Simulation summary

## amorphous SiO₂ slab bearing 4.1 OH per square nanometer of surface, band of the O-H stretch of OH bonded to Si (2 modes per cell), slab model with a cell area of 1.5 nm²
rev-vdW-DF2 results
remark: not checked against measurements; one small patch, and a learned potential made the glass
integrated IR absorption intensity per cell, polarised along the surface normal: 61 km/mol

## (0001)-oriented β-Si₃N₄ with 6.0 NH₂ and 6.0 NH surface species per nm², band of the rock of NH2 bonded to Si (the lower in wavenumber of 2 such; one mode per cell) at the reacting site after the step N-MoF5* + N2H4 → N-MoF4(NHNH2)* + HF (earlier: MoF6 binds at N-H and loses F as HF; one surface proton had also moved), slab model with a cell area of 1.5 nm²
DFT (PBEsol) results
remark: not checked against measurements; the product may have lower forms; less sure, as it couples to atoms that were held
integrated IR absorption intensity per cell, polarised along the surface normal: 0.4 km/mol

## bare silicon (001) surface with a 2×1 reconstruction, band of the twist of SiH2 bonded to two Si (mixed with the motion of the slab's own bonds; one mode per cell) at the reacting site after the step SiH2(g) → SiH2* (at the two atoms of one dimer (bare Si and bare Si)), slab model with a cell area of 2.4 nm²
DFT (PBEsol) results
remark: not checked against measurements; the product may have lower forms
integrated IR absorption intensity per cell, polarised along the surface normal: 0.0 km/mol